{"formula": "CaPdF4", "sg": "I4/mcm, No. 140", "case": "temperature: 300", "xc": "Boltzmann equation in PET-MAD, on a structure that the potential relaxed and DFT didn't", "orientationally averaged κph at room temperature from the BTE with MLIP force constants [W m⁻¹ K⁻¹]": 5.55, "maximum directional lattice thermal conductivity κ_lat at room temperature (BTE with MLIP force constants) [W m⁻¹ K⁻¹]": 6.20, "κL along the lowest-κ direction at room temperature (MLIP, BTE) [W m⁻¹ K⁻¹]": 5.23, "lattice thermal conductivity anisotropy ratio κ_max/κ_min at room temperature (BTE, machine-learned potential)": 1.19, "MLIP-BTE average κ_lat at room temperature with no isotope scattering [W m⁻¹ K⁻¹]": 5.59, "mean ratio of phonon linewidth to phonon frequency at room temperature from the Boltzmann equation with MLIP force constants [%]": 2.5}
{"formula": "Tl2Pd3S4", "sg": "Fddd, No. 70", "case": "temperature: 300", "xc": "Boltzmann equation in PET-MAD, on a structure that the potential relaxed and DFT didn't", "orientationally averaged κph at room temperature from the BTE with MLIP force constants [W m⁻¹ K⁻¹]": 1.12, "maximum directional lattice thermal conductivity κ_lat at room temperature (BTE with MLIP force constants) [W m⁻¹ K⁻¹]": 1.58, "κL along the lowest-κ direction at room temperature (MLIP, BTE) [W m⁻¹ K⁻¹]": 0.27, "lattice thermal conductivity anisotropy ratio κ_max/κ_min at room temperature (BTE, machine-learned potential)": 5.87, "MLIP-BTE average κ_lat at room temperature with no isotope scattering [W m⁻¹ K⁻¹]": 1.17, "mean ratio of phonon linewidth to phonon frequency at room temperature from the Boltzmann equation with MLIP force constants [%]": 5.5}
{"formula": "InGaO3", "sg": "R-3, No. 148", "case": "temperature: 300", "xc": "Boltzmann equation in PET-OMAD, on a structure that the potential relaxed and DFT didn't", "orientationally averaged κph at room temperature from the BTE with MLIP force constants [W m⁻¹ K⁻¹]": 10.44, "maximum directional lattice thermal conductivity κ_lat at room temperature (BTE with MLIP force constants) [W m⁻¹ K⁻¹]": 11.16, "κL along the lowest-κ direction at room temperature (MLIP, BTE) [W m⁻¹ K⁻¹]": 10.08, "lattice thermal conductivity anisotropy ratio κ_max/κ_min at room temperature (BTE, machine-learned potential)": 1.11, "MLIP-BTE average κ_lat at room temperature with no isotope scattering [W m⁻¹ K⁻¹]": 10.47, "mean ratio of phonon linewidth to phonon frequency at room temperature from the Boltzmann equation with MLIP force constants [%]": 2.2}
{"formula": "NaNbS2", "sg": "P63/mmc, No. 194", "case": "temperature: 300", "xc": "Boltzmann equation in PET-MAD, on a structure that the potential relaxed and DFT didn't", "orientationally averaged κph at room temperature from the BTE with MLIP force constants [W m⁻¹ K⁻¹]": 14.56, "maximum directional lattice thermal conductivity κ_lat at room temperature (BTE with MLIP force constants) [W m⁻¹ K⁻¹]": 19.33, "κL along the lowest-κ direction at room temperature (MLIP, BTE) [W m⁻¹ K⁻¹]": 5.03, "lattice thermal conductivity anisotropy ratio κ_max/κ_min at room temperature (BTE, machine-learned potential)": 3.84, "MLIP-BTE average κ_lat at room temperature with no isotope scattering [W m⁻¹ K⁻¹]": 14.62, "mean ratio of phonon linewidth to phonon frequency at room temperature from the Boltzmann equation with MLIP force constants [%]": 0.9}
{"formula": "sodium lanthanum sulfide (NaLaS2)", "sg": "I41/amd, No. 141", "case": "temperature: 300", "xc": "Boltzmann equation in PET-MAD, on a structure that the potential relaxed and DFT didn't", "orientationally averaged κph at room temperature from the BTE with MLIP force constants [W m⁻¹ K⁻¹]": 4.00, "maximum directional lattice thermal conductivity κ_lat at room temperature (BTE with MLIP force constants) [W m⁻¹ K⁻¹]": 4.70, "κL along the lowest-κ direction at room temperature (MLIP, BTE) [W m⁻¹ K⁻¹]": 2.62, "lattice thermal conductivity anisotropy ratio κ_max/κ_min at room temperature (BTE, machine-learned potential)": 1.79, "MLIP-BTE average κ_lat at room temperature with no isotope scattering [W m⁻¹ K⁻¹]": 4.01, "mean ratio of phonon linewidth to phonon frequency at room temperature from the Boltzmann equation with MLIP force constants [%]": 4.1}
{"formula": "BaPt2S4", "sg": "Pnma", "case": "temperature: 300", "xc": "Boltzmann equation in PET-MAD, on a structure that the potential relaxed and DFT didn't", "orientationally averaged κph at room temperature from the BTE with MLIP force constants [W m⁻¹ K⁻¹]": 5.01, "maximum directional lattice thermal conductivity κ_lat at room temperature (BTE with MLIP force constants) [W m⁻¹ K⁻¹]": 9.09, "κL along the lowest-κ direction at room temperature (MLIP, BTE) [W m⁻¹ K⁻¹]": 1.56, "lattice thermal conductivity anisotropy ratio κ_max/κ_min at room temperature (BTE, machine-learned potential)": 5.83, "MLIP-BTE average κ_lat at room temperature with no isotope scattering [W m⁻¹ K⁻¹]": 5.08, "mean ratio of phonon linewidth to phonon frequency at room temperature from the Boltzmann equation with MLIP force constants [%]": 0.8}
{"formula": "GaZrS3", "sg": "P3m1", "case": "temperature: 300", "xc": "Boltzmann equation in PET-MAD, on a structure that the potential relaxed and DFT didn't", "orientationally averaged κph at room temperature from the BTE with MLIP force constants [W m⁻¹ K⁻¹]": 17.10, "maximum directional lattice thermal conductivity κ_lat at room temperature (BTE with MLIP force constants) [W m⁻¹ K⁻¹]": 25.53, "MLIP-BTE average κ_lat at room temperature with no isotope scattering [W m⁻¹ K⁻¹]": 17.95, "mean ratio of phonon linewidth to phonon frequency at room temperature from the Boltzmann equation with MLIP force constants [%]": 2.2, "wave-like tunneling fraction of κL at room temperature from the Boltzmann transport equation with a machine learning potential [%]": 1, "relative contribution of four-phonon processes to the scattering of heat-carrying modes at room temperature, from the Boltzmann transport equation with a machine-learned potential [%]": 8}
{"formula": "CaCd2P2", "sg": "P-3m1, No. 164", "case": "temperature: 300", "xc": "Boltzmann equation in PET-MAD, on a structure that the potential relaxed and DFT didn't", "orientationally averaged κph at room temperature from the BTE with MLIP force constants [W m⁻¹ K⁻¹]": 3.55, "maximum directional lattice thermal conductivity κ_lat at room temperature (BTE with MLIP force constants) [W m⁻¹ K⁻¹]": 3.66, "κL along the lowest-κ direction at room temperature (MLIP, BTE) [W m⁻¹ K⁻¹]": 3.34, "lattice thermal conductivity anisotropy ratio κ_max/κ_min at room temperature (BTE, machine-learned potential)": 1.10, "MLIP-BTE average κ_lat at room temperature with no isotope scattering [W m⁻¹ K⁻¹]": 3.61, "mean ratio of phonon linewidth to phonon frequency at room temperature from the Boltzmann equation with MLIP force constants [%]": 2.2}
{"formula": "TlPb3Er7Te14", "sg": "R3, No. 146", "case": "temperature: 300", "xc": "Boltzmann equation in PET-OMat, on a structure that the potential relaxed and DFT didn't", "orientationally averaged κph at room temperature from the BTE with MLIP force constants [W m⁻¹ K⁻¹]": 0.56, "maximum directional lattice thermal conductivity κ_lat at room temperature (BTE with MLIP force constants) [W m⁻¹ K⁻¹]": 0.61, "κL along the lowest-κ direction at room temperature (MLIP, BTE) [W m⁻¹ K⁻¹]": 0.47, "lattice thermal conductivity anisotropy ratio κ_max/κ_min at room temperature (BTE, machine-learned potential)": 1.32, "MLIP-BTE average κ_lat at room temperature with no isotope scattering [W m⁻¹ K⁻¹]": 0.57, "mean ratio of phonon linewidth to phonon frequency at room temperature from the Boltzmann equation with MLIP force constants [%]": 3.4}
{"formula": "Be2TaN3", "sg": "Cmc21, No. 36", "case": "temperature: 300, grain: 20", "xc": "Boltzmann equation in PET-OMAD (on a structure that the potential relaxed and DFT didn't)", "orientationally averaged κph at room temperature from the BTE with MLIP force constants [W m⁻¹ K⁻¹]": 14.70, "maximum directional lattice thermal conductivity κ_lat at room temperature (BTE with MLIP force constants) [W m⁻¹ K⁻¹]": 18.00, "κL along the lowest-κ direction at room temperature (MLIP, BTE) [W m⁻¹ K⁻¹]": 9.50, "lattice thermal conductivity anisotropy ratio κ_max/κ_min at room temperature (BTE, machine-learned potential)": 1.90, "MLIP-BTE average κ_lat at room temperature with no isotope scattering [W m⁻¹ K⁻¹]": 14.70, "mean ratio of phonon linewidth to phonon frequency at room temperature from the Boltzmann equation with MLIP force constants [%]": 0.9}
{"formula": "samarium vanadate (SmVO4)", "sg": "I41/amd, No. 141", "case": "temperature: 300", "xc": "Boltzmann equation in PET-OMat, on a structure that the potential relaxed and DFT didn't", "orientationally averaged κph at room temperature from the BTE with MLIP force constants [W m⁻¹ K⁻¹]": 6.75, "maximum directional lattice thermal conductivity κ_lat at room temperature (BTE with MLIP force constants) [W m⁻¹ K⁻¹]": 8.83, "κL along the lowest-κ direction at room temperature (MLIP, BTE) [W m⁻¹ K⁻¹]": 5.71, "lattice thermal conductivity anisotropy ratio κ_max/κ_min at room temperature (BTE, machine-learned potential)": 1.55, "MLIP-BTE average κ_lat at room temperature with no isotope scattering [W m⁻¹ K⁻¹]": 6.82, "mean ratio of phonon linewidth to phonon frequency at room temperature from the Boltzmann equation with MLIP force constants [%]": 2.1}
{"formula": "strontium fluoroberyllate (SrBeF4)", "sg": "Pna21, No. 33", "case": "temperature: 300", "xc": "Boltzmann equation in PET-MAD, on a structure that the potential relaxed and DFT didn't", "orientationally averaged κph at room temperature from the BTE with MLIP force constants [W m⁻¹ K⁻¹]": 1.04, "maximum directional lattice thermal conductivity κ_lat at room temperature (BTE with MLIP force constants) [W m⁻¹ K⁻¹]": 1.17, "κL along the lowest-κ direction at room temperature (MLIP, BTE) [W m⁻¹ K⁻¹]": 0.89, "lattice thermal conductivity anisotropy ratio κ_max/κ_min at room temperature (BTE, machine-learned potential)": 1.32, "MLIP-BTE average κ_lat at room temperature with no isotope scattering [W m⁻¹ K⁻¹]": 1.04, "mean ratio of phonon linewidth to phonon frequency at room temperature from the Boltzmann equation with MLIP force constants [%]": 6.4}
{"formula": "OsP2", "sg": "P21/m", "case": "temperature: 300", "xc": "Boltzmann equation in PET-MAD, on a structure that the potential relaxed and DFT didn't", "orientationally averaged κph at room temperature from the BTE with MLIP force constants [W m⁻¹ K⁻¹]": 57.15, "maximum directional lattice thermal conductivity κ_lat at room temperature (BTE with MLIP force constants) [W m⁻¹ K⁻¹]": 73.90, "κL along the lowest-κ direction at room temperature (MLIP, BTE) [W m⁻¹ K⁻¹]": 39.2, "lattice thermal conductivity anisotropy ratio κ_max/κ_min at room temperature (BTE, machine-learned potential)": 1.89, "MLIP-BTE average κ_lat at room temperature with no isotope scattering [W m⁻¹ K⁻¹]": 58.72, "mean ratio of phonon linewidth to phonon frequency at room temperature from the Boltzmann equation with MLIP force constants [%]": 0.3}
{"formula": "ZnAu2O4", "sg": "I41/a", "case": "temperature: 300", "xc": "Boltzmann equation in PET-MAD, on a structure that the potential relaxed and DFT didn't", "orientationally averaged κph at room temperature from the BTE with MLIP force constants [W m⁻¹ K⁻¹]": 4.57, "maximum directional lattice thermal conductivity κ_lat at room temperature (BTE with MLIP force constants) [W m⁻¹ K⁻¹]": 4.85, "κL along the lowest-κ direction at room temperature (MLIP, BTE) [W m⁻¹ K⁻¹]": 4.41, "lattice thermal conductivity anisotropy ratio κ_max/κ_min at room temperature (BTE, machine-learned potential)": 1.10, "MLIP-BTE average κ_lat at room temperature with no isotope scattering [W m⁻¹ K⁻¹]": 4.62, "mean ratio of phonon linewidth to phonon frequency at room temperature from the Boltzmann equation with MLIP force constants [%]": 1.9}
{"formula": "CuZn2GaS4", "sg": "I-42m, No. 121", "case": "temperature: 300", "xc": "Boltzmann equation in PET-MAD, on a structure that the potential relaxed and DFT didn't", "orientationally averaged κph at room temperature from the BTE with MLIP force constants [W m⁻¹ K⁻¹]": 11.96, "maximum directional lattice thermal conductivity κ_lat at room temperature (BTE with MLIP force constants) [W m⁻¹ K⁻¹]": 12.02, "κL along the lowest-κ direction at room temperature (MLIP, BTE) [W m⁻¹ K⁻¹]": 11.92, "lattice thermal conductivity anisotropy ratio κ_max/κ_min at room temperature (BTE, machine-learned potential)": 1.01, "MLIP-BTE average κ_lat at room temperature with no isotope scattering [W m⁻¹ K⁻¹]": 12.12, "mean ratio of phonon linewidth to phonon frequency at room temperature from the Boltzmann equation with MLIP force constants [%]": 2.5}
{"formula": "LiCu2VS4", "sg": "P-42m", "case": "temperature: 300", "xc": "Boltzmann equation in PET-MAD, on a structure that the potential relaxed and DFT didn't", "orientationally averaged κph at room temperature from the BTE with MLIP force constants [W m⁻¹ K⁻¹]": 5.49, "maximum directional lattice thermal conductivity κ_lat at room temperature (BTE with MLIP force constants) [W m⁻¹ K⁻¹]": 7.30, "κL along the lowest-κ direction at room temperature (MLIP, BTE) [W m⁻¹ K⁻¹]": 1.86, "lattice thermal conductivity anisotropy ratio κ_max/κ_min at room temperature (BTE, machine-learned potential)": 3.91, "MLIP-BTE average κ_lat at room temperature with no isotope scattering [W m⁻¹ K⁻¹]": 5.53, "mean ratio of phonon linewidth to phonon frequency at room temperature from the Boltzmann equation with MLIP force constants [%]": 2.9}